Calculated properties

formula  system  theory  remark  result
a free-standing (001) film of 7 cation layers cut from tetragonal (P42/nmc) ZrO2  indexed on a 3.6 × 3.6 × 5.2 Å cell, bare  r2SCAN+rVV10  not checked against measurements; the k-mesh can miss a band edge  ionization energy averaged over both surfaces 7.60 eV; electron affinity averaged over both surfaces 3.70 eV; theoretical Eg (counting any surface states) 3.90 eV
a free-standing (100) film of 6 cation layers cut from antipolar orthorhombic (Pbca) Hf0.5Zr0.5O2  indexed on a 10.0 × 5.2 × 5.1 Å cell, Hf and Zr in alternate planes, with 2 H2O taken up on each face per 27 Å² cell  r2SCAN+rVV10  the same calculation in HSE06 missed its lab check; sensitive to the arrangement of H; the k-mesh can miss a band edge  mean bulk-based ionization potential (IP) of the top and bottom surfaces 7.34 eV
polar o-phase (Pca21) HfO2 (010) film with 8 layers of metal ions and vacuum on both sides  polar direction c, at the film's own equilibrium in-plane lattice, areas of the bulk-truncated cell, no surface passivation  HSE06 on r2SCAN+rVV10 geometries  this method missed its lab check; the k-mesh can miss a band edge  mean bulk-based ionization potential (IP) of the top and bottom surfaces 8.63 eV